Simulation summary

With AM05, we obtain for 1T-titanium disulphide (P-3m1, #164) (+2% [11-20] uniaxial strain, lateral dimensions fixed) an average DOS within approximately ±0.2 eV of the Fermi level of 0.149 states/eV per atom.
With DFT-LDA, we obtain for yttrium zinc silicide (YZnSi) (I41md, #109) (at the lattice parameters of LaZnSi) an average DOS within approximately ±0.2 eV of the Fermi level of 0.443 states/eV per atom.
With hybrid DFT (HSE06), we obtain for intermetallic Ti3AuAl2 (P4/mmm, #123) an average DOS within approximately ±0.2 eV of the Fermi level of 0.632 states/eV per atom, an arithmetic mean of the Voigt and Reuss shear moduli of 67.68 GPa, a Hill Young's modulus EH of 173.2 GPa, a C11 of 200.6 GPa, a C12 of 81.69 GPa and a C13 of 107.6 GPa.
Calculations on Ti2ZrVGe2 (P-4m2) (-0.5% biaxial strain in the (001) plane) with DFT (r2SCAN) yield an average DOS within approximately ±0.2 eV of the Fermi level of 0.849 states/eV per atom.
With DFT (PBEsol), we obtain for strontium gold germanide (Sr2Au3Ge) (R-3m, #166) an average DOS within approximately ±0.2 eV of the Fermi level of 0.394 states/eV per atom, an arithmetic mean of the Voigt and Reuss shear moduli of 27.30 GPa, a Hill Young's modulus EH of 73.10 GPa, a C11 of 114.2 GPa, a C12 of 55.08 GPa and a C13 of 58.29 GPa.
With DFT (r2SCAN), we obtain for V6Pd2CuAu (Amm2) (-3% uniaxial strain along [001], other dimensions held) an average DOS within approximately ±0.2 eV of the Fermi level of 0.781 states/eV per atom, a ΔE vs. the undeformed cell of 9.065 meV/atom and a uniaxial stress (+ tensile, − compressive) of -7.540 GPa.
Calculations on intermetallic NbMo (Cmm2, #35) with hybrid DFT (HSE06) yield an average DOS within approximately ±0.2 eV of the Fermi level of 0.605 states/eV per atom.
With DFT (PBEsol), we obtain for intermetallic TaMo4 (R-3m, #166) an average DOS within approximately ±0.2 eV of the Fermi level of 0.489 states/eV per atom.
Calculations on intermetallic Co2Fe7 (P-31m, #162) with DFT (PBEsol) yield an average DOS within approximately ±0.2 eV of the Fermi level of 1.567 states/eV per atom.
Calculations on V4FeMo3 (Fmmm) with hybrid DFT (HSE06) yield an average DOS within approximately ±0.2 eV of the Fermi level of 0.481 states/eV per atom, an arithmetic mean of the Voigt and Reuss shear moduli of 100.6 GPa, a Hill Young's modulus EH of 265.9 GPa, a VRH Poisson's ratio of 0.322, a longitudinal sound velocity vl (polycrystalline) of 6.748 km/s and a polycrystalline shear wave velocity of 3.456 km/s.
Calculations on zinc zirconium nitride (ZnZr2N) (R3m, #160) (at the lattice parameters of MgZr2N) with DFT (r2SCAN) yield an average DOS within approximately ±0.2 eV of the Fermi level of 0.578 states/eV per atom, an average Fermi velocity of 3.596 10⁵ m/s, an intraband plasma frequency ωp (isotropic average) of 3.764 eV, an in-plane Drude plasma frequency of 4.027 eV, an intraband plasma frequency ωp (E ∥ c) of 3.175 eV and an orientationally averaged ρλ figure of merit of 14.39 10⁻¹⁶ Ω m².
With hybrid DFT (HSE06), we obtain for intermetallic AuCu2In (P4/mmm, #123) an average DOS within approximately ±0.2 eV of the Fermi level of 0.231 states/eV per atom.
Calculations on B8 aluminium arsenide with r²SCAN-L yield an average DOS within approximately ±0.2 eV of the Fermi level of 0.177 states/eV per atom and an average Fermi velocity of 6.695 10⁵ m/s.
With DFT (r2SCAN), we obtain for In2SbAlAs4 (R3m) an average DOS within approximately ±0.2 eV of the Fermi level of 0.125 states/eV per atom.
Calculations on nickel zinc antimonide (Ni4ZnSb) (C2/m, #12) with DFT-LDA yield an average DOS within approximately ±0.2 eV of the Fermi level of 0.659 states/eV per atom.
Calculations on intermetallic Y2ZnAl (Amm2, #38) with rev-vdW-DF2 yield an average DOS within approximately ±0.2 eV of the Fermi level of 1.106 states/eV per atom and an average Fermi velocity of 2.398 10⁵ m/s.